First-principles data

amorphous Ta75N25 was studied in r2SCAN (remark: a learned potential made the glass; some cells are partly ordered), where its specific electrical resistance at room temperature (Kubo-Greenwood) equals 201 micro-ohm cm.